Calculated properties

| Crystal | Space group | System | Functional | Remark | Result |
|---|---|---|---|---|---|
| monoclinic ZrO2 | - | Ti_Zr-O_i complex, charge -1, spin 1/2, about C1 symmetry, nucleus: O with 3 Zr at 2.06 to 2.12 Å, 4.46 Å from the atom with the most spin | DD-PBE0 on HSE06 geometries | this charge is never the stable one | isotropic hyperfine parameter a for ¹⁷O -5.25 MHz; A_dip(¹⁷O) (A∥ = A_iso + 2A_dip) -3.31 MHz; ¹⁷O quadrupole coupling constant -0.77 MHz; ∫(ρ↑ − ρ↓) dV over the atom's Voronoi cell 0.019 electrons |
| α-Al2O3 | R-3c | Ge on Al's site next to Zn on Al's site, charge +1, spin 1/2, about C1 symmetry, nucleus: O with 3 Al at 1.86 to 1.95 Å and 1 Zn at 1.92 Å, 3.93 Å from the atom with the most spin | DD-PBE0 on HSE06 geometries | - | isotropic hyperfine parameter a for ¹⁷O -25.9 MHz; A_dip(¹⁷O) (A∥ = A_iso + 2A_dip) -28.9 MHz; ¹⁷O quadrupole coupling constant -4.30 MHz; ∫(ρ↑ − ρ↓) dV over the atom's Voronoi cell 0.167 electrons |
| monoclinic HfO2 | P21/c | C on O's site next to Si on Hf's site, charge -1, spin 1/2, on the O site with 4 Hf at a mean 2.20 Å, about C1 symmetry, nucleus: O with 3 Hf at 2.03 to 2.14 Å, 3.06 Å from the atom with the most spin | HSE06 hybrid DFT | this charge is never the stable one | isotropic hyperfine parameter a for ¹⁷O -8.47 MHz; A_dip(¹⁷O) (A∥ = A_iso + 2A_dip) -3.69 MHz; ¹⁷O quadrupole coupling constant -0.84 MHz; electric field gradient asymmetry parameter 0.24; ∫(ρ↑ − ρ↓) dV over the atom's Voronoi cell 0.028 electrons; l = 0 projected spin population in the atom's PAW sphere 0.001 electrons |